First-principles data

AgIn(112̄0) surface (P3m1), slab thickness = 9.4 Å by rSCAN (remark: doubtful) -> density of states within about 0.2 eV of the Fermi level 0.288 states/eV per atom
TiW₆ (C2/m) by GGA-PBEsol -> density of states within about 0.2 eV of the Fermi level 0.483 states/eV per atom
PdSe₂ (palladium diselenide) (Pa3̄), (1 1 1) face, slab thickness = 3.6 Å by GGA-PBEsol -> density of states within about 0.2 eV of the Fermi level 1.002 states/eV per atom
bcc thallium metal by RPBE (remark: doubtful) -> density of states within about 0.2 eV of the Fermi level 0.477 states/eV per atom
HfZr2MoC4 (Cm), (010) surface, 4.9 Å film by GGA-PBE -> density of states within about 0.2 eV of the Fermi level 0.454 states/eV per atom
LiAuAsCl (Pmmn), (010) surface, 14.3 Å film by PBE+D3(BJ) -> density of states within about 0.2 eV of the Fermi level 0.158 states/eV per atom
TiH₂ (titanium dihydride), (101) film, approximately 8 Å thick, with Cl on the outermost H sites by WC -> density of states within about 0.2 eV of the Fermi level 0.423 states/eV per atom
Ru₂Si₂Y (I4/mmm) by GGA-PBE -> density of states within about 0.2 eV of the Fermi level 0.503 states/eV per atom